DFT results

1. In₃₂S₃₂Sn₇Te (R3, #146): HSEsol volume 26.4 Å³ per atom
2. LiO₄PrSi (I4̄, #82): HSE (remark: 4f levels left out) calculated band gap 6.46 eV
3. Cs₂CuSe₄Ta (P2/c, #13): r2SCAN+rVV10 volume 32.9 Å³ per atom
4. Ag₂CdSe₄Sn (Pc, #7): r2SCAN+rVV10 bulk modulus 51 GPa
5. HfY₃Zn₁₀ (Immm, #71): r²SCAN shear modulus 42 GPa, Young's modulus 107 GPa
6. Ag₃S₄V (Pmn2₁, #31): r2SCAN+rVV10 bulk modulus 49 GPa
7. ZrTaC2 (R-3m): r²SCAN density 10.24 g/cm³, energy above competing phases 31 meV/atom, cohesive energy 8.09 eV/atom, states at Fermi level 0.22 per eV per atom
8. scheelite-type HfSiO4 (I41/a): HSEsol calculated band gap 6.74 eV [expt.: HfSiO4 (amorphous): band gap = 6.0 eV]